Computed values

Li2PdSb (F-43m), r2SCAN structure by DFT-HSE06 -> ρ₀λ figure of merit in the constant-mean-free-path approximation 11.7 ×10⁻¹⁶ Ω m²
zb-Al<sub>0.75</sub>Sc<sub>0.25</sub>N:Gd with Gd on 12.5% of cation sites, σ = 0, single SQS configuration, Al<sub>30</sub>Sc<sub>12</sub>Gd<sub>6</sub>N<sub>48</sub> by DFT-r2SCAN (remark: not checked against measurements) -> unit-cell parameter a 4.610 angstrom